[optB88-vdW//rev-vdW-DF2] the reaction Ir(CH2CHCH2)3* → Ir(CH2CHCH2)2* + CH2CHCH2* on Ir(211) (remark: the same calculation in rev-vdW-DF2 missed its lab check): energy barrier for the surface reaction from the adsorbed initial state = 0.19 eV, transition-state energy referenced to the vapour-phase reactant = -5.13 eV
[r²SCAN + a Boltzmann size-effect model] Pd5AgP (space group P4/mmm), (100) top surface, current in that plane and perpendicular to [010], single crystal with fully diffuse surfaces (remark: not checked against measurements; its bulk resistivity comes from a calculation that missed its lab check): thin-film resistivity at 295 K and 5 nm thickness = 21.2 μΩ-cm, thin-film resistivity at 295 K and 10 nm thickness = 16.5 μΩ-cm, thin-film resistivity at 295 K and 20 nm thickness = 13.7 μΩ-cm
[PBE0-D3(BJ)/SMD//B3LYP-D4] Si–O bond cleavage in SiF3-OSi(OH)3 (a cluster model of SiO2) by H3PO4 together with H3O⁺ in aqueous solution, 3 further explicit waters, etchant at 1 mol/L, its parts already together, associative path (remark: this method missed its lab check): Gibbs energy change ΔG for forming the prereaction complex from the separated reactants at 25 °C = 17.4 kJ/mol, Gibbs free energy of the first intermediate (adduct) relative to the separated reactants at 25 °C = 15.5 kJ/mol, ΔG(IM2) relative to isolated reactants (adduct, T = 25 °C) = 45.5 kJ/mol, Gibbs free energy of the third intermediate (adduct) relative to the separated reactants at 25 °C = 48.0 kJ/mol, Gibbs free energy change at 25 °C on going from the separated reactants to transition state 4 (breaking of the Si-O bond) = 53.0 kJ/mol, ΔG(separated reactants → product complex) at 25 °C = 23.0 kJ/mol
[LC-ωPBE-D3(BJ)/SMD//B3LYP-D4] formation of HfBr(OH)3 and Hf(OH)4 from HBr and Hf(OH)3(OHf(OH)3) in an aqueous medium, undissociated molecules at 1 mol/L in pure water, no explicit solvent (remark: checked against only a few measurements): ΔG_rxn at 25 °C = -34.2 kJ/mol
[r²SCAN+rVV10 with PBEsol's Born charges and ε∞] rutile TiO2 with 2 Y for Ti and 1 O vacancy in 8 formula units, lowest arrangement found, (001) film at 0% biaxial strain, space group Imm2, the ideal rutile cell's axes a ≤ b, single domain at 0 K and fixed strain (remark: this method missed its lab check; undoped rutile TiO2 comes out much too soft): lowest principal static k-value = 13.6, middle eigenvalue of the static dielectric tensor = 44.5, largest principal component of the total (electronic + ionic) static dielectric tensor = 45.1
[DFT-r2SCAN] amorphous InGaZnO4 of low density (5.24 g/cm³), O atom (bonded to 2 In and 1 Zn; to 2 In and 2 Zn without the defect; 3.67 Å from the defect) at an O vacancy (charge 0; the missing O was bonded to 2 In and 1 Zn; nearest metals In at 1.8 Å, Zn at 2.1 Å, In at 2.5 Å, Ga at 3.1 Å and Ga at 3.6 Å) (remark: such values missed their lab check; a learned potential made the glass): ¹⁷O quadrupolar coupling constant C_Q = 4.05 MHz, EFG asymmetry parameter η = 0.61
[r²SCAN on r²SCAN+rVV10 geometries] α-cristobalite SiO2(101) with 4.9 single silanols per nm², surface O atom (bonded to H and Si, and to Hf of the adsorbate; level with the adsorbate-free surface's top heavy atom) beside the adsorbed product of the step O-Hf(C5H5)(NMe2)2* + H2O → O-Hf(NMe2)2(OH)* + CpH (earlier: HfCp(NMe2)3 binds at O-H and loses NMe2 as HNMe2), coverage 0.61 per nm² (remark: the product may have lower forms): initial-state Bader charge of O (no core hole) = -1.46 e, O Bader charge (core-hole state, incl. hole charge) = -0.91 e
[DFT-r2SCAN] a-InZnO (In:Zn = 1:2), In atom (with a share of the trapped electrons; neighbours O at 2.08, 2.09 and 2.14 Å; nearest metal Zn at 2.77 Å; 1.24 Å from the defect) at an O vacancy (charge 0; the missing O was bonded to 3 In and 1 Zn; nearest metals In at 1.2 Å, Zn at 2.1 Å, In at 2.3 Å, In at 3.1 Å and In at 3.2 Å) (remark: such values missed their lab check, which had only other elements; a learned potential made the glass; the structure isn't a minimum in HSE06): ¹¹⁵In quadrupolar coupling constant C_Q = -159 MHz, EFG asymmetry parameter η = 0.71
[DFT-r2SCAN] amorphous oxide with a metal composition of In:Ga:Zn = 2:3:1, O atom (bonded to 3 Ga; 2.83 Å from the defect) at an O vacancy holding one H (charge -1; as H on metal; the missing O was bonded to 1 In, 2 Ga and 1 Zn; nearest metals Zn at 1.5 Å, Ga at 1.8 Å, Ga at 2.1 Å, Zn at 2.6 Å and In at 3.6 Å) (remark: not checked against measurements; a learned potential made the glass; metals trap two of the electrons, and in HSE06 such forms are almost never as stable as charge +1; without the cell's charged background, about 0.2 eV higher per unit of positive charge; with the core hole its sign may differ): O 1s binding energy shift without final-state effects, relative to the O average in the defect-free film = 0.49 eV, initial-state contribution to the O 1s binding energy shift, referenced to the same atom with no defect present = 0.28 eV
[ωB97M-V//ωB97X-D3(BJ)] gaseous AlCl(NMe2)2, name: chlorobis(dimethylamido)aluminium: contribution of nitrogen 2p atomic orbitals to the molecular orbital that loses an electron on vertical ionization = 76 %, contribution of hydrogen 1s atomic orbitals to the molecular orbital that loses an electron on vertical ionization = 18 %, RMS radius of the orbital vacated by vertical ionization = 2.3 angstrom
[r²SCAN-D4//ωB97X-D3(BJ)] the gas-phase dissociative electron attachment e⁻ + TiOBr2 → TiOBr⁻ + Br (remark: not checked against measurements): thermochemical onset at 0 K = 2.44 eV
[r²SCAN+rVV10] initially clean Pd(110) after adsorption of 18.7 Cl atoms per nm², reaction Cl(g) → Cl(surface), 0.86 nm² cell (remark: this method missed its lab check; a rebuilt layer, which a real surface needn't reach; its electronic state is in doubt; r2SCAN+rVV10's magnetism here may be an artefact): average ΔE of reaction over the coverage range from zero to the present coverage = -2.66 eV
[HSE06 on r²SCAN geometries] indium monophosphide (space group F-43m), C substituting for In at the (110) antiphase boundary, after sliding sideways from the ideal structure, charge +1 (remark: not checked against measurements; the reference site may not be converged): E_seg at the site nearest the fault plane, negative for binding = -0.977 eV
[RPBE] vacant O site near the interface of (001)-oriented monoclinic HfO2 on amorphous SiO2, 2.2 Å into the amorphous SiO2 from interface 1, total charge 0, reaction: among the atoms of Si-Si + HF, a step that breaks Hf-F, O-Si, Si-F, Si-O and Si-H and forms Si-H and Si-F (remark: one path at one site in one model; a more direct path may be much lower; not checked against measurements): Ea,fwd = 1.64 eV, ETS − EFS = 0.37 eV
[LAK on r²SCAN geometries] F-43m GaAs containing 8.1×10²⁰ cm⁻³ of Be_Ga defects (3.7% of Ga sites), periodic array of neutral dopants, at the undoped r2SCAN lattice, no spin-orbit coupling (remark: not checked against measurements): E_VBM − EF of the pure host at equal hole concentration with a homogeneous compensating background charge = 0.246 eV
[RPBE//rev-vdW-DF2] *W(OH)Cl4 → *WOCl4 + *H on t-WSi2(112) (tetragonal phase, Si-terminated) (remark: this method puts whole depositions too far uphill; the surface itself rearranges): reaction energy with each species adsorbed separately = -0.67 eV